{"compound": "Cu3 Mg1 O4", "space_group": "Pm-3m", "method": "DFT (PBEsol)", "remark": "doubtful: the cell and its end members may not have kept one structure", "energy of mixing from MgO and CuO in the Fm-3m structure [meV/atom]": -23.88}